According to PBEsol, a Mn-for-Mg substitution (MnMg) (next to 4 Ir, 4 Mg and 3 Si) in Mg<sub>3</sub>Ir<sub>2</sub>ZnSi<sub>2</sub> [P3m1, #156] (substitution level 1/12) has a D(E) averaged from about 0.4 eV below to about 0.4 eV above E<sub>F</sub> of 0.284 states/eV per atom, a spin polarization near E<sub>F</sub> of 6.98 %, a M<sub>tot</sub> per cell of 3.883 μB and a max. atomic spin moment m<sub>s</sub> of 3.666 μB.
According to GFN1-xTB (tight binding), Si5C [P2/m] has a D(E) averaged from about 0.4 eV below to about 0.4 eV above E<sub>F</sub> of 0.180 states/eV per atom.
At the optPBE-vdW level, an Al-for-Sn substitution (AlSn) (9-fold site) in Ca<sub>2</sub>NiSn<sub>2</sub> [C2/m, #12] (substitution level 1/12) shows a D(E) averaged from about 0.4 eV below to about 0.4 eV above E<sub>F</sub> of 0.584 states/eV per atom.
According to PBEsol, a Cu-for-Pd substitution (CuPd) (site 1 of 4) in CrPd<sub>9</sub>Ag<sub>2</sub> [P4/mmm, #123] (substitution level 1/18) (remark: not the ground state) has a D(E) averaged from about 0.4 eV below to about 0.4 eV above E<sub>F</sub> of 1.062 states/eV per atom, a spin polarization near E<sub>F</sub> of 20.98 %, a M<sub>tot</sub> per cell of 5.469 μB and a max. atomic spin moment m<sub>s</sub> of 2.626 μB.
According to GAM, Sc<sub>6</sub>Au<sub>5</sub>Ga [C2/m, #12] has a D(E) averaged from about 0.4 eV below to about 0.4 eV above E<sub>F</sub> of 0.997 states/eV per atom.
According to HISS, Hf5CdSi4 [P4/m] (middle pair) has a D(E) averaged from about 0.4 eV below to about 0.4 eV above E<sub>F</sub> of 0.304 states/eV per atom.
At the HSE06 level, YSc<sub>5</sub>S<sub>6</sub> [C2/m, #12] shows a D(E) averaged from about 0.4 eV below to about 0.4 eV above E<sub>F</sub> of 0.426 states/eV per atom.
According to vdW-DF2, ReTe2 [Pa-3] has a D(E) averaged from about 0.4 eV below to about 0.4 eV above E<sub>F</sub> of 1.100 states/eV per atom.
According to HSE06, Cr2WMoC4 [Pmm2] has a D(E) averaged from about 0.4 eV below to about 0.4 eV above E<sub>F</sub> of 0.190 states/eV per atom.
At the PBEsol level, a Cu-for-Au substitution (CuAu) in BaAu [Pnma, #62] (substitution level 1/16) shows a D(E) averaged from about 0.4 eV below to about 0.4 eV above E<sub>F</sub> of 0.643 states/eV per atom.
At the GFN1-xTB (tight binding) level, SnGe8C [Cm] shows a D(E) averaged from about 0.4 eV below to about 0.4 eV above E<sub>F</sub> of 0.179 states/eV per atom.
At the vdW-DF-cx level, IrCoZn6 [Pmm2] shows a D(E) averaged from about 0.4 eV below to about 0.4 eV above E<sub>F</sub> of 0.431 states/eV per atom.
According to MS0, Pt<sub>12</sub>AgZn<sub>3</sub> [P4/mmm, #123] has a D(E) averaged from about 0.4 eV below to about 0.4 eV above E<sub>F</sub> of 0.740 states/eV per atom.
According to OFR2, a N-for-C substitution (NC) in Nb<sub>2</sub>CSe<sub>2</sub> [P-3m1, #164] (N doping level: 25%) has a D(E) averaged from about 0.4 eV below to about 0.4 eV above E<sub>F</sub> of 0.257 states/eV per atom.
According to r²SCAN, Sc<sub>5</sub>IrZn<sub>4</sub> [P4/mmm, #123] has a D(E) averaged from about 0.4 eV below to about 0.4 eV above E<sub>F</sub> of 0.643 states/eV per atom.
According to SG4, LaRh2B2N [I4/mmm] has a D(E) averaged from about 0.4 eV below to about 0.4 eV above E<sub>F</sub> of 0.181 states/eV per atom.
According to r2SCAN+rVV10+SOC, a Cl-for-Se substitution (ClSe) (site 6 of 6) in TaW<sub>3</sub>Se<sub>6</sub>Te<sub>2</sub> [P3m1, #156] (substitution level 1/18) (remark: doubtful) has a D(E) averaged from about 0.4 eV below to about 0.4 eV above E<sub>F</sub> of 0.350 states/eV per atom.
At the BEEF-vdW level, a Ga-for-Ge substitution (GaGe) (next to 4 Ir and 5 Ni) in IrNi<sub>3</sub>Ge<sub>2</sub> [Pmc2<sub>1</sub>, #26] (substitution level 1/8) shows a D(E) averaged from about 0.4 eV below to about 0.4 eV above E<sub>F</sub> of 0.479 states/eV per atom.
According to r²SCAN, a neutral Zn antisite on the Ir site (ZnIr) (next to 12 Ir) in Ir<sub>7</sub>Zn [Fm-3m, #225] (supercell of 32 atoms) has a D(E) averaged from about 0.4 eV below to about 0.4 eV above E<sub>F</sub> of 0.743 states/eV per atom.
At the LAK level, TiNb<sub>4</sub>C<sub>4</sub> [I4/m, #87] shows a D(E) averaged from about 0.4 eV below to about 0.4 eV above E<sub>F</sub> of 0.393 states/eV per atom.
According to r2SCAN+rVV10, a Ni-for-Pd substitution (NiPd) in YPdGe<sub>2</sub> [C2/m, #12] (substitution level 1/8) (remark: doubtful: the cells may differ in a second way, such as a distortion that only some of them made, so their differences needn't come from the stated change) has a D(E) averaged from about 0.4 eV below to about 0.4 eV above E<sub>F</sub> of 0.312 states/eV per atom.
According to LDA, MgScCu<sub>2</sub>Ga<sub>2</sub> [P-3m1, #164] has a D(E) averaged from about 0.4 eV below to about 0.4 eV above E<sub>F</sub> of 0.429 states/eV per atom.
According to r²SCAN, SrMg<sub>4</sub>In<sub>8</sub> [C2/m, #12] has a D(E) averaged from about 0.4 eV below to about 0.4 eV above E<sub>F</sub> of 0.391 states/eV per atom.
According to r2SCAN+SOC, an Al-for-Si substitution (AlSi) (site 3 of 3) in NbSi<sub>7</sub>C<sub>8</sub> [P-4m2, #115] (substitution level 1/14) has a D(E) averaged from about 0.4 eV below to about 0.4 eV above E<sub>F</sub> of 0.213 states/eV per atom.
At the optB88-vdW level, Mn5Si3-type Zr<sub>5</sub>Si<sub>3</sub> shows a D(E) averaged from about 0.4 eV below to about 0.4 eV above E<sub>F</sub> of 0.531 states/eV per atom.
At the PBEsol level, a Co-for-Mn substitution (CoMn) in L21 MnRh<sub>2</sub>Al (substitution level 1/8) shows a D(E) averaged from about 0.4 eV below to about 0.4 eV above E<sub>F</sub> of 0.638 states/eV per atom, a spin polarization near E<sub>F</sub> of 49.80 %, a M<sub>tot</sub> per cell of 31.72 μB and a max. atomic spin moment m<sub>s</sub> of 3.445 μB.
According to r2SCAN+SOC, a La-for-Sr substitution (LaSr) in SrAuAg [Pnma, #62] (substitution level 1/8) has a D(E) averaged from about 0.4 eV below to about 0.4 eV above E<sub>F</sub> of 0.393 states/eV per atom.
According to LDA, a neutral Ti vacancy defect (VTi) in Ti<sub>4</sub>P<sub>3</sub> [I-43d, #220] (supercell of 28 atoms) has a D(E) averaged from about 0.4 eV below to about 0.4 eV above E<sub>F</sub> of 0.653 states/eV per atom.
According to r²SCAN, a neutral Ca vacancy (site 1 of 2) in Ca3Hf2ZrAs6 [C2/m] (36-atom cell) has a D(E) averaged from about 0.4 eV below to about 0.4 eV above E<sub>F</sub> of 0.205 states/eV per atom.
According to PBEsol, a neutral C vacancy (next to 3 Mo and 3 Ti) in Ti2ZrMoC4 [R3m] (32-atom cell) (remark: doubtful: the average over energy may be far from the value at the Fermi level itself, and can even change the other way) has a D(E) averaged from about 0.4 eV below to about 0.4 eV above E<sub>F</sub> of 0.288 states/eV per atom.
According to HSE06, a Pt-for-Ir substitution (PtIr) in Y<sub>2</sub>IrRh [Fm-3m, #225] (substitution level 1/8) has a D(E) averaged from about 0.4 eV below to about 0.4 eV above E<sub>F</sub> of 0.320 states/eV per atom.
At the HSE06 level, a neutral Np vacancy defect (VNp) in NpAs<sub>2</sub> [P4/nmm, #129] (supercell of 24 atoms) shows a D(E) averaged from about 0.4 eV below to about 0.4 eV above E<sub>F</sub> of 0.443 states/eV per atom, a spin polarization near E<sub>F</sub> of 9.37 % and a max. atomic spin moment m<sub>s</sub> of 2.945 μB.